DFT-r2SCAN gives Mg3Cd3In (space group R3) a net moment of 0.00 μB/atom. r²SCAN+U predicts that PuWO6 (space group R-3) has a net moment of 0.00 μB/atom. DFT-r2SCAN gives beryllium diphosphide (BeP$_2$) (space group C222$_1$) a net moment of 0.00 μB/atom. DFT-r2SCAN gives LaFe6Pd2TlSb24 (space group R-3) a net moment of 0.00 μB/atom. DFT-PBEsol gives CoMo$_2$ (space group I4/mcm) a net moment of 0.00 μB/atom. DFT-PBEsol predicts that RhSm$_2$Ca$_5$ (space group C2/m) (remark: 4f moments left out) has a net moment of 0.00 μB/atom. DFT-r2SCAN gives Gd3O3N (space group I4132) a net moment of 0.00 μB/atom. r²SCAN+U predicts that copper germanate (CuGeO$_3$) (space group P2$_1$/c) has a net moment of 0.00 μB/atom.